Computed values

When monoclinic Gd₂Mo₃O₁₂ is calculated with HSE06, on the structure from r2SCAN, the ε∞ (HSE06) is 3.88.

When AsKO₇P₂ [P2₁/c] is calculated with HSE06, on the structure from r2SCAN, the ε∞ (HSE06) is 2.39.

When beta-MnO₂ is calculated with HSE06, on the structure from r2SCAN+U, the ε∞ (HSE06) is 8.50.

When Hf₃N₃O₃Y [R3̄] is calculated with HSE06, on the structure from r2SCAN, the ε∞ (HSE06) is 5.32.

We ran HSE06, on the structure from r2SCAN+rVV10 on Ge₅P₆Se₁₈Sr [Pc] and found that its ε∞ (HSE06) is 7.65.

We ran HSE06, on the structure from r2SCAN on hexagonal Li₂O₂ and found that its ε∞ (HSE06) is 2.74.

When SiTe2 [I-42d] is calculated with HSE06, on the structure from r2SCAN+rVV10, the ε∞ (HSE06) is 7.74.

We ran HSE06, on the structure from r2SCAN on CsSbP2O7 [C2] and found that its ε∞ (HSE06) is 2.58.

When delafossite CuFeO₂ is calculated with HSE06, on the structure from r2SCAN+U, the ε∞ (HSE06) is 6.23.

We ran HSE06, on the structure from r2SCAN+rVV10 on irarsite (AsIrS) [P2₁3] and found that its ε∞ (HSE06) is 12.53.

When BeCdP₄Zn₂ [P2₁] is calculated with HSE06, on the structure from r2SCAN, the ε∞ (HSE06) is 12.17.

When sulvanite-type Cu₃Te₄V [P4̄3m] is calculated with HSE06, on the structure from r2SCAN, the ε∞ (HSE06) is 8.70.

When O₇Si₂ [R3̄m] is calculated with HSE06, on the structure from r2SCAN, the ε∞ (HSE06) is 1.98.

When OSn [P31c] is calculated with HSE06, on the structure from r2SCAN+rVV10, the ε∞ (HSE06) is 7.07.

When KGa2(N3)N2 [Cmc21] is calculated with HSE06, on the structure from r2SCAN, the ε∞ (HSE06) is 3.64.

When molybdenite (MoS₂) [P6₃/mmc] is calculated with HSE06, on the structure from r2SCAN+rVV10, the ε∞ (HSE06) is 11.32. In experiments on it, the electronic permittivity is 15.2 (2H, in the basal plane, 298 K, Lorentz oscillator reflectance fit).

We ran HSE06, on the structure from r2SCANh on AlRe3O12 [R3c] and found that its ε∞ (HSE06) is 2.60.

When Cs2HfF6 [P-3m1] is calculated with HSE06, on the structure from r2SCAN0, the ε∞ (HSE06) is 2.18.

We ran HSE06, on the structure from r2SCANh on Al₃GaLiP₃S₂ [Cmc2₁] and found that its ε∞ (HSE06) is 5.93.

When 1T-GeI₂ is calculated with HSE06, on the structure from r2SCAN+rVV10, the ε∞ (HSE06) is 7.03.

When GeTe [Cmc21] is calculated with HSE06, on the structure from r2SCAN+D4, the ε∞ (HSE06) is 13.50. Experiment gives GeTe (R3m) an electronic permittivity of 36 (295 K).

We ran HSE06, on the structure from r2SCAN on CaO₃Ti [R3̄] and found that its ε∞ (HSE06) is 4.06. As measured, CaO3Ti (Pnma) has an electronic permittivity of 6 (300 K).

When Mg3Al2Si3O12 [Ia-3d] is calculated with HSE06, on the structure from r2SCAN, the ε∞ (HSE06) is 2.88.

We ran HSE06, on the structure from r2SCAN on GeNaO₄Rh [P2₁/m] and found that its ε∞ (HSE06) is 3.78.